With PBE, we obtain for orthorhombic intermetallic Na2AuBi (Cmcm) a mass per unit volume of 6.80 g/cc, a formation energy with respect to competing phases of -29 meV atom⁻¹ and an E_coh of 2.32 eV per atom.

Calculations on SrPbV2O6 (I4mm) with r2SCAN+U yield a mass per unit volume of 6.36 g/cc and a formation energy with respect to competing phases of 56 meV atom⁻¹.